DFT results

The neutral S vacancy (2-fold site) in PtGeS2Se (C2/m) (pure-element reservoirs, 30-atom supercell) was studied in HSE06 (remark: doubtful: it includes the strain energy of another functional's geometry), where its E_f equals 2.09 eV. A neutral Al-on-Ru antisite in Hf2RuAl3 (R-3m) (24-atom cell, from the pure elements) was studied in PBEsol, where its E_f equals 0.62 eV. Within MS0, the neutral Ba vacancy in SnPd4BaP2 (P4/mmm) (pure-element reservoirs, 32-atom supercell) (remark: doubtful: it includes the strain energy of another functional's geometry) is found to have an E_f of 3.49 eV. Within PBEsol, a neutral Zn vacancy in Ca3Pt7Zn2 (C2/m) (36-atom cell, from the pure elements) is found to have an E_f of 1.64 eV. Within PBEsol, a neutral Ti-on-Sc antisite (site 2 of 4) in Sc4HfTiO10 (Cm) (48-atom cell, from the pure elements) is found to have an E_f of 1.96 eV. Within optB88-vdW, a neutral Mo-on-Te antisite (site 3 of 4) in Mo3VTe8 (Imm2) (24-atom cell, from the pure elements) (remark: doubtful: it includes the strain energy of another functional's geometry) is found to have an E_f of 3.75 eV. The neutral Cr vacancy in Cr4WHf (F-43m) (pure-element reservoirs, 24-atom supercell) was studied in MACE-MPA-0 (machine-learned potential), where its E_f equals 2.42 eV. The neutral Ti vacancy (site 2 of 2) in ordered Hf0.25Ti0.75N (I4/mmm) (pure-element reservoirs, 32-atom supercell) was studied in MACE-MPA-0 (machine-learned potential), where its E_f equals 3.17 eV. Within PBEsol, the neutral In vacancy in InNiRh2B (P4/mmm) (pure-element reservoirs, 30-atom supercell) is found to have an E_f of 4.00 eV. Within r2SCAN, the neutral Se vacancy (next to 6 In) in Ga2In5Te5Se2 (P1) (pure-element reservoirs, 42-atom supercell) (remark: doubtful) is found to have an E_f of 1.66 eV. Within r²SCAN+rVV10, the neutral Co vacancy (next to 6 Co) in CuCo7Nb3Ti (Cm) (pure-element reservoirs, 36-atom supercell) (remark: doubtful: the cells may be in different spin or electronic states, so their differences needn't come from the stated change) is found to have an E_f of -0.07 eV. Within PET-OMAD-S (machine-learned potential), a neutral Pd vacancy (6-fold site) in Pd5CuSe8 (I-4m2) (28-atom cell, from the pure elements) is found to have an E_f of 1.92 eV. Within HSE06, a neutral Mg vacancy (site 5 of 5) in Mg15Sc (P-6m2) (48-atom cell, Sc-rich) (remark: doubtful: it includes the strain energy of another functional's geometry) is found to have an E_f of 0.96 eV. Within GAM, a neutral Zn antisite on the Ge site (site 1 of 3) in SnZn3Sr2Ge4 (P-4m2) (pure-element reservoirs, 30-atom supercell) (remark: doubtful: it includes the strain energy of another functional's geometry) is found to have an E_f of 0.30 eV. A neutral Ti antisite on the Mo site (site 1 of 4) in Mo6NbTi (Amm2) (pure-element reservoirs, 32-atom supercell) was studied in HSE06 (remark: doubtful: it includes the strain energy of another functional's geometry), where its E_f equals 0.21 eV. The neutral Br vacancy in ScPoBr (Pmmn) (pure-element reservoirs, 24-atom supercell) was studied in optB88-vdW (remark: doubtful: it includes the strain energy of another functional's geometry), where its E_f equals 3.68 eV. Within r2SCAN, the neutral Ru vacancy in FeRuCaSi2 (I-4m2) (pure-element reservoirs, 25-atom supercell) is found to have an E_f of 1.22 eV. A neutral Na antisite on the Ir site in IrBaNaH6 (F-43m) (pure-element reservoirs, 72-atom supercell) was studied in PET-OMat-S (machine-learned potential), where its E_f equals 5.06 eV. Within MACE-MPA-0 (machine-learned potential), a neutral native N interstitial in ZnTiSc2N (P4/mmm) (pure-element reservoirs, 30-atom supercell) is found to have an E_f of -2.41 eV. Within r2SCAN, a neutral Mg antisite on the Ga site (site 1 of 2) in Ga6ZrMg (P4/mmm) (pure-element reservoirs, 32-atom supercell) is found to have an E_f of -0.03 eV. Within r2SCAN, neutral N in an interstitial position in AuPt (P4/nmm) (36-atom cell, Pt-rich growth conditions) (remark: doubtful) is found to have an E_f of 2.98 eV. The neutral Zr vacancy in ZrNiF6 (R-3) (pure-element reservoirs, 32-atom supercell) was studied in optB88-vdW (remark: doubtful: it includes the strain energy of another functional's geometry), where its E_f equals 17.52 eV. A neutral Y antisite on the In site in InY2P (R-3m) (pure-element reservoirs, 28-atom supercell) was studied in LDA (remark: doubtful: it includes the strain energy of another functional's geometry), where its E_f equals 1.53 eV. The neutral C vacancy (site 1 of 6) in ZrHf2Al4C6 (R3m) (pure-element reservoirs, 52-atom supercell) was studied in HSE06 (remark: doubtful: it includes the strain energy of another functional's geometry), where its E_f equals 1.73 eV.